Within HISS, an O_i-V_Si pair in 4H-CSi (at the h site of Si, total magnetic moment 0 μ_B for q = 0 and 1 μ_B for q = -1) (remark: the same atoms are lower as another defect; the spin is unsure; may be a broken-symmetry spin state; other motions may carry the capture; such barriers missed their lab check, and real ones can be far lower) is found to have a nonradiative electron capture barrier in the Marcus approximation, charge state 0 before capture of 0.17 eV.
Within DD-r²SCAN, a Pt_Si-Bi_Si pair in diamond cubic Si (N↑ − N↓ equivalent to 0 μB at q = +1 and 1 μB at q = 0) (remark: the spin is unsure; such barriers missed their lab check, and real ones can be far lower) is found to have a nonradiative electron capture barrier in the Marcus approximation, charge state +1 before capture of 0.28 eV and a Marcus-theory energy barrier to hole capture, initial charge 0 of 0.11 eV.